Q: What does r²SCAN give for one additional O atom incorporated in an amorphous WSi2 matrix (in one cell, at the highest saddle of the easiest endless path, with nearby atoms Si 1.76, Si 1.92, W 2.42, W 2.47, W 2.66 Å away) (remark: a learned potential made the glass)?
A: The imaginary vibrational frequency of O in the fixed host (lowest of three modes) is 295 cm⁻¹, the second-highest of the three vibrational frequencies of O in the frozen host is 278 cm^-1 and the wavenumber of the highest of three localised oxygen modes in a rigid host is 445 cm^-1.

Task: estimate the r²SCAN result for one additional O atom incorporated in an amorphous W4N matrix (highest transition state along the easiest infinite diffusion path in a single cell, W neighbor distances 1.91/1.99/2.04 Å) (remark: a learned potential made the glass).
Answer: imaginary vibrational frequency of O in the fixed host (lowest of three modes) 163 cm⁻¹, second-highest of the three vibrational frequencies of O in the frozen host 478 cm^-1 and wavenumber of the highest of three localised oxygen modes in a rigid host 736 cm^-1